Computed values

monoclinic Ba3Au2Si4 [C2/m, No. 12] by DFT (r2SCAN) => interband imaginary permittivity ε″ at 3 eV 11, interband imaginary permittivity ε″ at 5 eV 7.6
La4IrGa3 [Pmm2] by DFT (r2SCAN) => interband imaginary permittivity ε″ at 3 eV 12, interband imaginary permittivity ε″ at 5 eV 7.6
tetragonal TiVMn2 [P4/mmm, No. 123] by DFT (r2SCAN) => interband imaginary permittivity ε″ at 3 eV 21, interband imaginary permittivity ε″ at 5 eV 9.9
tetragonal Sc2RuPt [P4/mmm, No. 123] by DFT (r2SCAN) => interband imaginary permittivity ε″ at 0.5 eV 67, interband imaginary permittivity ε″ at 0.75 eV 65, interband imaginary permittivity ε″ at 1 eV 49, interband imaginary permittivity ε″ at 1.25 eV 33, interband imaginary permittivity ε″ at 1.5 eV 26, interband imaginary permittivity ε″ at 2 eV 15
BaCu3Ga2 [Cmcm] by DFT (r2SCAN) => interband imaginary permittivity ε″ at 3 eV 13, interband imaginary permittivity ε″ at 5 eV 5.4
rhombohedral Ti3Nb3Sb2 [R32, No. 155] by DFT (r2SCAN) => interband imaginary permittivity ε″ at 3 eV 16, interband imaginary permittivity ε″ at 5 eV 8.7
tetragonal Ba2Pd4ZnAs3 [P-4m2, No. 115] by DFT (r2SCAN) => interband imaginary permittivity ε″ at 0.5 eV 59, interband imaginary permittivity ε″ at 0.75 eV 27, interband imaginary permittivity ε″ at 1 eV 19, interband imaginary permittivity ε″ at 1.25 eV 18, interband imaginary permittivity ε″ at 1.5 eV 18, interband imaginary permittivity ε″ at 2 eV 9.1
monoclinic MoAl3 [C2/m, No. 12] by DFT (r2SCAN) => interband imaginary permittivity ε″ at 3 eV 23, interband imaginary permittivity ε″ at 5 eV 17
cubic Sr2RhTiO6 [Fm-3m, No. 225] by DFT (r2SCAN) => interband imaginary permittivity ε″ at 3 eV 5.5, interband imaginary permittivity ε″ at 5 eV 7.4
TiIrGe [P-62c] by DFT (r2SCAN) => interband imaginary permittivity ε″ at 0.5 eV 21, interband imaginary permittivity ε″ at 0.75 eV 29, interband imaginary permittivity ε″ at 1 eV 27, interband imaginary permittivity ε″ at 1.25 eV 23, interband imaginary permittivity ε″ at 1.5 eV 24, interband imaginary permittivity ε″ at 2 eV 28
hexagonal Sc6CoAl2 [P-62m, No. 189] by DFT (r2SCAN) => interband imaginary permittivity ε″ at 3 eV 12, interband imaginary permittivity ε″ at 5 eV 6.1
monoclinic Ca2PdCu [P2_1/m, No. 11] by DFT (r2SCAN) => interband imaginary permittivity ε″ at 3 eV 6.5, interband imaginary permittivity ε″ at 5 eV 4.0